With r2SCAN+U+rVV10, we obtain for MnGeF₇ (P2₁) (remark: the magnetic order is undecided) a net magnetic moment of 0.44 μB per atom. With GGA-PBE, we obtain for CsPtPS₄ (I4/mcm) a net magnetic moment of 0.00 μB per atom. Calculations on cesium thallium iodide (CsTl₄I₅) (Cmmm) with r2SCAN+rVV10 yield a net magnetic moment of 0.00 μB per atom. Calculations on RuO(AsO₄) (P4/n) with r²SCAN yield a net magnetic moment of 0.00 μB per atom. With r2SCAN+rVV10, we obtain for strontium nitride (SrN) (C2/m) a net magnetic moment of 0.00 μB per atom. With r²SCAN, we obtain for cadmium manganese tin sulfide (CdMn₂SnS₄) (Cmmm) a net magnetic moment of 0.00 μB per atom. Calculations on tantalum osmium beryllium silicide (Ta₂Os₄BeSi) (P4/mmm) with r²SCAN yield a net magnetic moment of 0.00 μB per atom. With r2SCAN+D4, we obtain for Si₃(NH₃)Cl₁₁N (P3) a net magnetic moment of 0.00 μB per atom.